DFT results

formula	symmetry	case	method	remark	result	experiment
uranium tetraboride(221) surface	P4/mbm	-	r2SCAN+rVV10	-	work function 3.78 eV	UB4 (P4/mbm): work function = 3.4 eV (thermionic emission)
GaGeSe	R-3m	neutral selenium vacancy defect	r2SCAN+D4	-	ΔM_tot per vacancy 0.00 μB	-
Nd2ScSi2	P4/mbm	(100) surface	DFT-r2SCAN	-	work function 3.36 eV	-
Zn2AlO2N	Cc	-	DFT-r2SCAN	-	rigidity modulus 67 GPa; Young's modulus (Y) 177 GPa	-
Pb2ZnO2Cl2	C2/m	-	r2SCAN+rVV10	-	mass density 7.00 g/cm³; ΔE vs. competing phases 6 meV per atom; cohesive energy per atom 3.81 eV atom⁻¹	-
BeZnSi2As4	I-4	sodium incorporated on the beryllium sublattice	a hydrogen-like model (on r2SCAN's band mass)	a hydrogen-like estimate	acceptor level above the VBM 0.05 eV; deepest defect energy level (above the VBM or below the CBM, whichever is closer) 0.05 eV	-
AgCu2SbTe4	I-42m	(102) surface	DFT-r2SCAN	-	surface energy γ 0.28 J/m²	-
Fe5Pd7(20-1) surface	C2/m	-	DFT-r2SCAN	-	work function 4.62 eV	-
ScAuGe	P6_3mc	-	DFT-PBEsol	-	rigidity modulus 52 GPa; Young's modulus (Y) 135 GPa	-
pyrochlore yttrium hafnate	Fd-3m	-	PBEsol, at the ground state's structure	-	estimated depth of the Ce³⁺ 5d level below the conduction band edge -0.37 eV	-
cubic NiP2	Pa-3	interstitial S	DFT-r2SCAN	-	M_tot(host cell + one S atom) − M_tot(host cell) 0.00 μB	-
Bi2InTe4	R-3m	-	DFT (LDA)	-	net magnetization 0.00 μB per atom	-